Simulation summary

[r2SCAN+rVV10//rev-vdW-DF2] elementary step cyclo[C(CH2CH2)CHCHCHCHCH]* + O* -> cyclo[C(CHCH2)CHCHCHCHCH]* + OH* on the Ru(10-15) surface (remark: the same calculation in rev-vdW-DF2 missed its lab check; a lower path, on which other bonds change too, may exist): activation barrier from the separately adsorbed reactants = 1.55 eV
[DFT (PBEsol)] CaCu5-type YCu5 (space group P6/mmm) (remark: not checked against measurements): squared Drude plasma energy (along a) = 21.8 eV², squared Drude plasma energy (along c) = 57.2 eV²
[r2SCAN+rVV10] β-Si3N4(0001) with 6.0 NH2 and 6.0 NH per nm², band of the rock of CH3 bonded to Si (mixed with the bend of NH bonded to two Si; the 3rd highest in wavenumber of 3 such; 2 modes per cell) at the reacting site after the step N-H* + SiMe3Cl → N-SiMe3* + HCl, 1.5 nm² cell (remark: the product may have lower forms; less sure, as it couples to atoms that were held): share of the named motion in the band = 55 %
[DD-PBE0 on HSE06 geometries] bixbyite indium oxide, Ru incorporated on the In sublattice, charge +2, spin 3/2, on the In site with 6 O at a mean 2.18 Å, about S6 symmetry, nucleus: In with 6 O at 2.17 to 2.23 Å, 5.08 Å from the atom with the most spin, mean of 6 alike: quadrupole coupling eQVzz/h of ¹¹⁵In = 157 MHz, net spin on the atom (in its Voronoi cell) = 0.000 electrons
[HSE06 hybrid DFT] wurtzite beryllium oxide, B incorporated on the Be sublattice, in its lowest form at each charge (remark: not checked against measurements): lowest principal value of the elastic dipole (positive if it expands the crystal) (charge -3, Fermi level at the valence band top) = 12.9 eV, middle principal value of the elastic dipole (positive if it expands the crystal) (charge -3, Fermi level at the valence band top) = 26.4 eV, highest principal value of the elastic dipole (positive if it expands the crystal) (charge -3, Fermi level at the valence band top) = 45.9 eV
[r2SCAN+rVV10 on rescaled r2SCAN geometries] tantalum nitride (TaN) (space group P-62m), V_N–F complex, F next to 5 Ta, including the vacancy's formation, F taken from HF with release of H2, removed N referred to the pure element (remark: not checked against measurements): solution energy (without zero-point energy) = 5.28 eV, solution energy (with zero-point energy from r2SCAN) = 5.22 eV
[LAK on r2SCAN geometries] a-In-Zn-O (cation ratio In:Zn = 2:1), In atom (bonded to 6 O; 2.95 Å from the defect) at interstitial H (charge -1; as a hydroxyl; nearest metals In at 2.5 Å, Zn at 2.6 Å, In at 2.7 Å, In at 2.9 Å and In at 2.9 Å) (remark: such values missed their lab check, which had only other elements; a learned potential made the glass; it may ionize in a larger cell; metals trap two of the electrons, and in HSE06 such forms are almost never as stable as charge +1; includes a lasting rearrangement of the glass; the sign means little, as η is near 1): quadrupole coupling C_Q of ¹¹⁵In = 150 MHz
[r2SCAN+rVV10] perovskite SrTiO3 with 1 Sc for Ti and 1 Ta for Ti in 4 formula units, lowest arrangement found, stress-free, space group P1, pseudocubic axes a ≤ b ≤ c (remark: not checked against measurements; functionals disagree on how polar it is; its symmetry isn't settled; omits the quantum motion that keeps real SrTiO3 non-polar; includes local shifts around the defects): mean polar displacement of Ti along a = 0.062 Å, mean polar displacement of Ti along b = 0.061 Å, mean polar displacement of Ti along c = 0.002 Å